First-principles data

[DFT-PBEsol] BaSiCS, 2D sheet (remark: doubtful): mean distance d_avg of the 3 nearest atoms from the Ba site = 2.501 angstrom